At the r2SCAN+rVV10 level, Sc2Te3 (space group R-3m) shows a shear modulus of 20 GPa and a Young's modulus of 48 GPa. At the DFT-r2SCAN level, KBa₃Sr₄Ir₄Ta₄O₂₄ (space group P4̄2m) shows a formation energy of -2.61 eV/atom. According to r2SCAN+rVV10, against HSE06's band edges, the hydrogen interstitial in Ag₂HgGeSe₃S (space group Cm) has a defect formation energy of interstitial hydrogen in the +1 charge state for EF at the top of the valence band of 0.53 eV. At the DFT-r2SCAN level, Ti₁₈N₁₁ (space group P3) (ISPIN = 1) shows a formation energy of -1.54 eV/atom. According to DFT-r2SCAN, Sr₁₈Ni₉O₃₅ (space group Immm) (remark: the magnetic order is undecided) has a total magnetic moment per atom of 0.05 μB per atom. At the DFT-r2SCAN level, Lu₃Y₃Ni₂ (space group Amm2) shows a ρ of 7.43 g/cm^3, a cohesive energy Ec of 4.52 eV/atom and a total density of states (TDOS) at EF of 0.959 per eV per atom. At the DFT-r2SCAN level, BaMgCdTe₃ (space group Cmcm) shows an incompressibility of 30 GPa. According to r2SCAN+rVV10, Sc₆HfZr₂N₆(21̄1̄1) (space group P3̄1m) has a specific surface energy of 1.92 J/m2.